Crystal, Space group, Case, Theory, Remark, Specific surface energy [J/m^2], experiment
TaMoN2, P-3m1, "(10-10) surface, 7.5 Å film", DFT-PBEsol, doubtful: it includes the strain energy of another functional's geometry, 2.34, -
(11-20)-oriented Cs2TiCl3Br3 surface, R3m, 14.8-Å-thick slab, r2SCAN+rVV10, -, 0.20, -
LaAgOS (lanthanum silver oxysulfide), P4/nmm, "(100)-oriented surface, 16.4-Å-thick slab", DFT-PBEsol, doubtful: it includes the strain energy of another functional's geometry, 1.05, -
(11-20)-oriented La2Ni2I surface, P-6m2, 4.1-Å-thick slab, MACE-MPA-0 (machine-learned potential), -, 0.67, -
CdHfO3 (cadmium hafnate), R3c, "(11-20)-oriented surface, 11.0-Å-thick slab", DFT-PBEsol, -, 1.25, -
Ti, P6/mmm, "(10-10) surface, 14.5 Å film", DFT-PBEsol, doubtful: it includes the strain energy of another functional's geometry, 2.56, "Ti (phase not stated): mean surface energy = 1.69 J/m² (solid-vapor, at the melting point)"
(001)-oriented gamma-lithium aluminate surface, -, 6.3-Å-thick slab, SevenNet-l3i5+D3(BJ) (machine-learned potential), -, 1.92, -
anatase (titanium dioxide), -, "(110)-oriented surface, 5.3-Å-thick slab", DFT (LDA), -, 1.31, "TiO2 (anatase, I41/amd): mean surface energy = 0.74 J/m² (anhydrous surface)"
GaAs (gallium arsenide), -, "(110)-oriented surface, 10.0-Å-thick slab", PBE+D3(BJ), doubtful: it includes the strain energy of another functional's geometry, 0.83, "surface energy = 0.73 J/m² (single crystal, (110) face, indentation bend fracture)"
(11-20)-oriented YAl2Si2 surface, P-3m1, 4.2-Å-thick slab, r2SCAN+SOC, doubtful: it includes the strain energy of another functional's geometry, 1.14, -
ZnAl, R-3m, "(11-20) surface, 8.6 Å film", SevenNet-l3i5 (machine-learned potential), -, 0.76, -
(11-20)-oriented β-sodium disulfide surface, -, 4.5-Å-thick slab, DFT-PBE, doubtful: it includes the strain energy of another functional's geometry, 0.38, -